Task: estimate the r²SCAN result for IrAlSi in Pmn21.
Answer: K0 201 GPa

Task: estimate the r2SCAN+rVV10 result for Ag1 Br6 U1 in No. 162.
Answer: K0 12 GPa